Calculated properties

Zr2TiIn3 (Cmmm); r2SCAN meta-GGA; elastic constant (C11) 147 GPa; elastic constant (C12) 76.2 GPa; elastic constant (C13) 68.7 GPa; elastic constant (C22) 144 GPa; elastic constant (C23) 71.2 GPa; elastic constant (C33) 153 GPa
tetragonal CrPd<sub>14</sub>In (P4/mmm, #123); r2SCAN meta-GGA; magnetisation 0.12 T; spin polarisation at Fermi level 35 %